In the lab, the interface of Si with ZnTe shows a valence band offset of 0.85 eV (Si's edge is the higher, Si overlayer on f substrate, photoemission) and a conduction band offset of 0.3 eV (ZnTe's edge is the higher, amorphous Si on cleaved ZnTe, photoemission). At the r2SCAN+rVV10 with HSE06 band edges level, F-43m ZnTe(100) on Fd-3m Si(100) shows a valence band offset Ev(film) − Ev(substrate) of -0.574 eV and a conduction band offset Ec(film) − Ec(substrate) of 0.344 eV.

At the r2SCAN+rVV10 level, C(0001) [P63/mmc] deposited on YF3(010) [Pnma] (remark: this method failed a lab check: work of separation) shows a W_sep of 0.272 J m-2.

According to r2SCAN+rVV10, MoS2(0001) [P63/mmc] deposited on GaP(110) [F-43m] has a W_sep of 0.271 J m-2, a smallest cross-interface atomic separation of 3.38 Å and an interface dipole (ID) of 0.0678 eV.

At the r2SCAN+rVV10 with HSE06 band edges level, R-3m Ba3Nb2O8(0001) on P63/mmc GaS(0001) shows a valence band offset Ev(film) − Ev(substrate) of 0.106 eV and a conduction band offset Ec(film) − Ec(substrate) of 4.02 eV.